First-principles data

r2SCAN meta-GGA predicts that IrBaGe3 (I4mm, no. 107) has a net moment of 0.0 μB/atom. r2SCAN+U+rVV10 gives MoCoTeO6 (P21212, no. 18) a net moment of 0.0 μB/atom. r2SCAN meta-GGA predicts that Bi12YO20 (I23, no. 197) has a net moment of 0.0 μB/atom. r2SCAN meta-GGA gives Ba5GeBr4 (I4/m, no. 87) a net moment of 0.0 μB/atom. r2SCAN meta-GGA predicts that Sr4Se3 (R-3m) has a net moment of 0.0 μB/atom. r2SCAN+rVV10 predicts that As3Te2 (R-3m, no. 166) has a net moment of 0.0 μB/atom. r2SCAN+U predicts that spinel Cr2MnO4 has a net moment of 0.1 μB/atom. In experiments on it, the saturation moment per atom is 0.176 μB. r2SCAN+rVV10 gives SrSeHI (P63mc, no. 186) a net moment of 0.0 μB/atom. HSE06 hybrid DFT predicts that TaGaSr2O6 (I4/m, no. 87) has a net moment of 0.0 μB/atom. r2SCAN meta-GGA gives ZnSm3O (Cmcm, no. 63) (remark: 4f moments left out) a net moment of 0.0 μB/atom. r2SCAN meta-GGA gives CoSc2Ge2 (C2/m, no. 12) a net moment of 0.0 μB/atom. r2SCAN meta-GGA gives PdMgDy (P-62m, no. 189) (remark: 4f moments left out) a net moment of 0.0 μB/atom. r2SCAN meta-GGA gives β-W-type InNb3 a net moment of 0.0 μB/atom. r2SCAN+rVV10 gives ZrGe (Pnma) a net moment of 0.0 μB/atom. r2SCAN meta-GGA gives Rh3S8 (R-3, no. 148) a net moment of 0.0 μB/atom. r2SCAN meta-GGA predicts that FeMn (Pm-3m, no. 221) has a net moment of 0.0 μB/atom.